Computed values

Crystal, Symmetry, System, Functional, Remark, Result
tetragonal Co2EuAs2, I4/mmm, "(001) surface, terminated by half a layer of Eu, with As beneath", r2SCAN, -, azimuthally averaged tensile surface stress 1.0 N/m
tetragonal Ga2CuAsSe2, I-4m2, "(100) surface, Ga2CuAsSe2-terminated, with Ga2CuAsSe2 beneath", r2SCAN, -, work function Φ 4.37 eV
tetragonal Ti2Sm2O5S2, I4/mmm, "vacancy on the S sublattice, at the chemical potential limit most favorable to the defect", r2SCAN with HSE06 band edges, further charges may be stable, ΔE_f(q = +2) with the Fermi energy at the VBM -2.12 eV; ΔE_f(q = +1) with the Fermi energy at the VBM -0.17 eV; ΔE_f(q = 0) with the Fermi energy at the VBM 1.80 eV
bulk 2H-WS2, -, "migration of the As interstitial, 1- charge state", HSE06, "In r2SCAN a form with the displaced host atom further from the guest, or the host further rearranged, lies up to 0.3 eV below the lowest compact form", migration energy barrier E_m parallel to the (0 0 1) plane 1.16 eV
hexagonal La2O3, P-3m1, defect pair of an Al-on-La substitution and a vacancy on the La sublattice, HSE06, the host may rearrange around Al_La–v_La(0); Al_La–v_La can rearrange into a lower defect; shallow levels aren't counted, most positive stable net charge 0 e
orthorhombic MgB4, Pnma, "(100) surface, MgB-terminated, with 2 B beneath, from the bulk band edges", HSE06, -, VBM depth below vacuum 2.75 eV
orthorhombic SnIn5Mg6, Immm, "(011) surface, terminated by half a layer of Mg, with Sn beneath and, on the other side, terminated by half a layer of Mg, with In, Mg, In, Mg, In, Mg, In, Mg and In beneath", r2SCAN, -, average surface energy of the two slab faces 0.67 J/m^2; mean tensile surface stress averaged over in-plane directions 0.6 N/m
cubic FeMnVSi, F-43m, "(111) surface, V-terminated, with Fe beneath", r2SCAN, -, work function Φ 3.84 eV
Tb2Ti2O5S2, I4/mmm, Al on Ti's site, r2SCAN with HSE06 band edges, 4f levels left out, (0/−1) charge transition level above the VBM 0.01 eV; (0/−1) charge transition level below the CBM 1.89 eV
rhombohedral HoAl3B4O12, R32, "(11-23) surface, terminated by 3 O, with B beneath, from the bulk band edges", HSE06, 4f levels left out, electron affinity (EA) 0.97 eV
cubic Al7Sr8, P2_13, "(110) surface, terminated by Sr (out of SrAl), with Sr, Al (out of SrAl) and Sr beneath", r2SCAN, -, work function Φ 2.82 eV
Mg3ZnO4, Cm, "(010) surface, ending in Mg3ZnO4 over Mg3ZnO4, from the bulk band edges", r2SCAN, -, electron affinity (EA) 2.65 eV
monoclinic HfO2, P21/c, In on Hf's site next to Lu on Hf's site, HSE06, the host may rearrange around In_Hf–Lu_Hf(0), metastable (0/−1) charge transition level above the VBM 1.68 eV; metastable (0/−1) charge transition level below the CBM 4.01 eV
monoclinic PtSr6N, C2/m, -, r2SCAN+rVV10, -, total spin magnetization with SOC 0.05 μB per formula unit
monoclinic CuTlPO4, C2/c, "neutral vacancy on the Cu sublattice, Cu-rich conditions", r2SCAN, -, defect formation energy (no ionic relaxation) 4.46 eV; net moment change 1 μB
orthorhombic TiGeO4, Cmmm, "(100) surface, O-terminated, with TiGeO2 beneath", r2SCAN, -, γ_surf 0.79 J/m^2